wurtzite MgO with 6 Be for Mg in 16 formula units (one quasi-random cell, stress-free) was studied in r2SCAN+rVV10 (remark: not checked against measurements; the rock-salt cell is probably only metastable; the rock-salt cell is far from its ideal form; the wurtzite cell's phonons weren't tested), where its energy relative to the rock-salt phase equals -70.5 meV per formula unit.

wurtzite MgO with 3 Be for Mg in 16 formula units (one quasi-random cell, stress-free) was studied in r2SCAN+rVV10 (remark: not checked against measurements; the wurtzite cell's phonons weren't tested), where its energy relative to the rock-salt phase equals 59.9 meV per formula unit.

Within r2SCAN+rVV10, wurtzite CaO (stress-free) (remark: not checked against measurements; the wurtzite cell's phonons weren't tested) is found to have an energy relative to the rock-salt phase of 241.4 meV per formula unit.

wurtzite MgO with 4 Be for Mg in 16 formula units (lowest arrangement found, stress-free) was studied in DFT (LDA) (remark: not checked against measurements; the wurtzite cell's phonons weren't tested), where its energy relative to the rock-salt phase equals -5.1 meV per formula unit.